| Formula | Case | Theory | Remark | Final-minus-initial energy of the passivation reaction, exchanging atoms with molecular Br2, at EF = Ev + Eg/2 of In0.5Ga0.5As [eV] | ΔEr of passivation by HBr releasing 1/2 H2 (ΔEr < 0 exothermic), EF = midgap of In0.5Ga0.5As [eV] |
|---|---|---|---|---|---|
| an As dangling bond (backed by one Al, one Ga and one In) with added Br near the interface of Al2O3 on As-terminated In0.5Ga0.5As(001) | 0.8 Å into the In0.5Ga0.5As from interface 2, the lower As-terminated (001) face of In0.5Ga0.5As against Al2O3 | HISS | one site in one model; the defect moves or rebonds away from this site; the site was built around H, so may be tight; a lower structure may be missing; the passivant doesn't stay bonded at the defect; not checked against measurements | -1.36 | -0.79 |